compound  symmetry  functional  total magnetic moment per atom [Bohr magnetons per atom]
AgAlSe₄Zn₂  I-4  hybrid DFT (HSE06)  0.00